Simulation summary

La2In2Ge2O in I4/mmm / r²SCAN (remark: without LO-TO splitting) / maximum zone-center phonon frequency (no LO-TO splitting) 271 cm^-1